DFT results

| crystal | system | theory | shortest Fe-Fe distance in the cluster [Å] | nearest-neighbour distance to surface C [Å] | Σq_Bader over the cluster atoms [e] | sum of the Hirshfeld spin moments of the cluster atoms [Bohr magnetons] | E_adh (vs. isolated cluster at its as-adsorbed geometry, positive if bound) [eV] |
|---|---|---|---|---|---|---|---|
| Fe5 cluster adsorbed on clean TaC(100) | lowest flat-lying form | r2SCAN+rVV10 | 2.41 | 1.87 | 0.65 | 15.2 | 11.74 |